Computed values

Calculations on the (10-11) surface plane of V3Mn2Al2 [R-3m, no. 166] (10.6 Å slab) with DFT-r2SCAN (remark: doubtful) yield an E_surf of 2.45 J/m2.